NH₃* → NH₂* + H* on Rh(111) precovered with 9.9 CO/nm², 1.01 nm² cell
functional: r2SCAN+rVV10//rev-vdW-DF2
remark: the same calculation in rev-vdW-DF2 missed its lab check on clean surfaces' barriers; the slab's lower magnetic state isn't used
Ea from the adsorbed reactant: 2.09 eV
Ea,rev (from separately adsorbed products): 1.06 eV
TS energy vs. gas-phase reactant: 0.32 eV
ΔΔE_TS (covered − clean, each vs. gas phase): 0.20 eV